With DFT-r2SCAN, we obtain for HgCdOSe [Pca2₁, #29] a Hg-5d N(EF) per eV per Hg atom of 0.003, a Cd-4d N(EF) per eV per Cd atom of 0.00, an O-2p N(EF) per eV per O atom of 0.004 and a Se-4p N(EF) per eV per Se atom of 0.026.
Calculations on YCo₅P₂ [Immm, #71] with DFT-r2SCAN yield an Y-4d N(EF) per eV per Y atom of 0.34, a Co-3d N(EF) per eV per Co atom of 0.65 and a P-3p N(EF) per eV per P atom of 0.14.
With DFT-r2SCAN, we obtain for Zr₄Ir₂In₅ [P2/m, #10] a Zr-4d N(EF) per eV per Zr atom of 0.49, an Ir-5d N(EF) per eV per Ir atom of 0.37, an In-5s N(EF) per eV per In atom of 0.029 and an In-5p N(EF) per eV per In atom of 0.18.
With DFT-r2SCAN, we obtain for Ti₂Ni₉Pd [P4/mmm, #123] a Ti-3d N(EF) per eV per Ti atom of 0.35, a Ni-3d N(EF) per eV per Ni atom of 0.86 and a Pd-4d N(EF) per eV per Pd atom of 0.77.
With DFT-r2SCAN, we obtain for MoNi4Rh [F-43m] a Mo-4d N(EF) per eV per Mo atom of 0.83, a Ni-3d N(EF) per eV per Ni atom of 0.73 and a Rh-4d N(EF) per eV per Rh atom of 1.01.
With DFT-r2SCAN, we obtain for Mg₃Pd₂Sn [P4/mmm, #123] a Pd-4d N(EF) per eV per Pd atom of 0.17, a Sn-5s N(EF) per eV per Sn atom of 0.085 and a Sn-5p N(EF) per eV per Sn atom of 0.42.
Calculations on Zr₂Si₂TeS [P4mm, #99] with DFT-r2SCAN yield a Zr-4d N(EF) per eV per Zr atom of 0.20, a Si-3p N(EF) per eV per Si atom of 0.084, a Te-5s N(EF) per eV per Te atom of 0.002, a Te-5p N(EF) per eV per Te atom of 0.041 and a S-3p N(EF) per eV per S atom of 0.042.
With r2SCAN+rVV10, we obtain for SrZr₄Se₈ [R3̄m, #166] a Sr-4d N(EF) per eV per Sr atom of 0.14, a Zr-4d N(EF) per eV per Zr atom of 0.88 and a Se-4p N(EF) per eV per Se atom of 0.098.
Calculations on YCu₄Si₂ [Cmmm, #65] with DFT-r2SCAN yield an Y-4d N(EF) per eV per Y atom of 0.46, a Cu-3d N(EF) per eV per Cu atom of 0.090 and a Si-3p N(EF) per eV per Si atom of 0.25.
Calculations on Pd14AuGe [Amm2] with DFT-r2SCAN yield a Pd-4d N(EF) per eV per Pd atom of 1.26, an Au-5d N(EF) per eV per Au atom of 0.23, a Ge-4s N(EF) per eV per Ge atom of 0.12 and a Ge-4p N(EF) per eV per Ge atom of 0.24.
Calculations on Pt2AgZn2 [P4/mbm] with DFT-r2SCAN yield a Pt-5d N(EF) per eV per Pt atom of 0.17, an Ag-4d N(EF) per eV per Ag atom of 0.032 and a Zn-3d N(EF) per eV per Zn atom of 0.009.
Calculations on Mg14HfSn [Amm2] with DFT-r2SCAN yield a Hf-5d N(EF) per eV per Hf atom of 1.48, a Sn-5s N(EF) per eV per Sn atom of 0.030 and a Sn-5p N(EF) per eV per Sn atom of 0.26.
Calculations on TiFe₅Co₆ [Cmmm, #65] with DFT-r2SCAN yield a Ti-3d N(EF) per eV per Ti atom of 0.89, a Fe-3d N(EF) per eV per Fe atom of 0.37 and a Co-3d N(EF) per eV per Co atom of 0.16.
With DFT-r2SCAN, we obtain for BaSrGaAl [Amm2, #38] a Ba-5d N(EF) per eV per Ba atom of 0.85, a Sr-4d N(EF) per eV per Sr atom of 0.67, a Ga-4s N(EF) per eV per Ga atom of 0.021, a Ga-4p N(EF) per eV per Ga atom of 1.04 and an Al-3p N(EF) per eV per Al atom of 0.93.
With DFT-r2SCAN, we obtain for Y2Ga3Sn3 [Pmmm] an Y-4d N(EF) per eV per Y atom of 0.44, a Ga-4s N(EF) per eV per Ga atom of 0.095, a Ga-4p N(EF) per eV per Ga atom of 0.28, a Sn-5s N(EF) per eV per Sn atom of 0.076 and a Sn-5p N(EF) per eV per Sn atom of 0.33.
Calculations on LaPtP [I4₁md, #109] with DFT-r2SCAN yield a La-5d N(EF) per eV per La atom of 0.59, a La-4f N(EF) per eV per La atom of 0.066, a Pt-5d N(EF) per eV per Pt atom of 0.16 and a P-3p N(EF) per eV per P atom of 0.20.
With r2SCAN+rVV10, we obtain for Sr6IrBi2 [P-62m] a Sr-4d N(EF) per eV per Sr atom of 0.25, an Ir-5d N(EF) per eV per Ir atom of 0.076, a Bi-6s N(EF) per eV per Bi atom of 0.010 and a Bi-6p N(EF) per eV per Bi atom of 0.085.
With DFT-r2SCAN, we obtain for Mg₂Cu₉In [R3̄m, #166] a Cu-3d N(EF) per eV per Cu atom of 0.11, an In-5s N(EF) per eV per In atom of 0.13 and an In-5p N(EF) per eV per In atom of 0.70.
With DFT-r2SCAN, we obtain for Ca₂Ag₂Al₃ [C2/m, #12] a Ca-3d N(EF) per eV per Ca atom of 0.45, an Ag-4d N(EF) per eV per Ag atom of 0.054 and an Al-3p N(EF) per eV per Al atom of 0.45.
Calculations on CaYTe₂ [R3̄m, #166] with r2SCAN+rVV10 yield a Ca-3d N(EF) per eV per Ca atom of 0.29, an Y-4d N(EF) per eV per Y atom of 1.11, a Te-5s N(EF) per eV per Te atom of 0.004 and a Te-5p N(EF) per eV per Te atom of 0.064.
Calculations on Pd₃Au [I4/mmm, #139] with DFT-r2SCAN yield a Pd-4d N(EF) per eV per Pd atom of 1.37 and an Au-5d N(EF) per eV per Au atom of 0.32.
With DFT-r2SCAN, we obtain for Y₃RhSn₃Ge₂ [P6̄2m, #189] an Y-4d N(EF) per eV per Y atom of 0.79, a Rh-4d N(EF) per eV per Rh atom of 0.88, a Sn-5s N(EF) per eV per Sn atom of 0.14, a Sn-5p N(EF) per eV per Sn atom of 0.31, a Ge-4s N(EF) per eV per Ge atom of 0.076 and a Ge-4p N(EF) per eV per Ge atom of 0.40.
Calculations on Ba₂GaSnSe₅ [Cmc2₁, #36] with r2SCAN+rVV10 yield a Ba-5d N(EF) per eV per Ba atom of 0.11, a Ga-4s N(EF) per eV per Ga atom of 0.028, a Ga-4p N(EF) per eV per Ga atom of 0.035, a Sn-5s N(EF) per eV per Sn atom of 0.77, a Sn-5p N(EF) per eV per Sn atom of 0.093 and a Se-4p N(EF) per eV per Se atom of 0.28.
With DFT-r2SCAN, we obtain for La2YRhPd2Sn3 [Amm2] a La-5d N(EF) per eV per La atom of 0.46, a La-4f N(EF) per eV per La atom of 0.053, an Y-4d N(EF) per eV per Y atom of 0.42, a Rh-4d N(EF) per eV per Rh atom of 0.27, a Pd-4d N(EF) per eV per Pd atom of 0.10 and a Sn-5s N(EF) per eV per Sn atom of 0.015.
With DFT-r2SCAN, we obtain for W₃Ni₂N [P4₁32, #213] a W-5d N(EF) per eV per W atom of 0.35, a Ni-3d N(EF) per eV per Ni atom of 0.48 and a N-2p N(EF) per eV per N atom of 0.077.
Calculations on Ce₂OsPt₃Si₄ [P4̄m2, #115] with DFT-r2SCAN yield a Ce-5d N(EF) per eV per Ce atom of 0.43, a Ce-4f N(EF) per eV per Ce atom of 0.98, an Os-5d N(EF) per eV per Os atom of 0.30, a Pt-5d N(EF) per eV per Pt atom of 0.11 and a Si-3p N(EF) per eV per Si atom of 0.18.
With DFT-r2SCAN, we obtain for CaLa3Rh2 [C2/m] a Ca-3d N(EF) per eV per Ca atom of 0.35, a La-5d N(EF) per eV per La atom of 0.97, a La-4f N(EF) per eV per La atom of 0.072 and a Rh-4d N(EF) per eV per Rh atom of 0.11.
Calculations on KCuMnS3 [P21/m] with DFT-r2SCAN yield a Cu-3d N(EF) per eV per Cu atom of 0.22, a Mn-3d N(EF) per eV per Mn atom of 0.41 and a S-3p N(EF) per eV per S atom of 0.32.
With DFT-r2SCAN, we obtain for Hf₂CrFe₃ [R3̄m, #166] a Hf-5d N(EF) per eV per Hf atom of 0.62, a Cr-3d N(EF) per eV per Cr atom of 1.13 and a Fe-3d N(EF) per eV per Fe atom of 0.55.
With DFT-r2SCAN, we obtain for GdPd2Al3 [P6/mmm] a Gd-5d N(EF) per eV per Gd atom of 0.60, a Gd-4f N(EF) per eV per Gd atom of 0.034, a Pd-4d N(EF) per eV per Pd atom of 0.21 and an Al-3p N(EF) per eV per Al atom of 0.36.
With DFT-r2SCAN, we obtain for Ag5Au4In [C2/m] an Ag-4d N(EF) per eV per Ag atom of 0.042, an Au-5d N(EF) per eV per Au atom of 0.073, an In-5s N(EF) per eV per In atom of 0.12 and an In-5p N(EF) per eV per In atom of 0.46.
Calculations on MgRhCu₄ [F4̄3m, #216] with DFT-r2SCAN yield a Rh-4d N(EF) per eV per Rh atom of 0.95 and a Cu-3d N(EF) per eV per Cu atom of 0.12.